Calculated properties

Q: What does r2SCAN give for Co3CuNi4 (P4/mmm)?
A: The net magnetization is 1.0 μ_B/atom.

Task: estimate the PBEsol result for Mn2Ni9Sb (P4/mmm).
Answer: net magnetization 0.8 μ_B/atom

Q: What does PBEsol give for Ba3Sc2Cr2As2O5 (I4/mmm) (-3% biaxial strain in the (100) plane)?
A: The net magnetization is 0.0 μ_B/atom.

Task: estimate the PBEsol result for ZrMn4In (F-43m) (spins tetrahedral).
Answer: net magnetization 0.0 μ_B/atom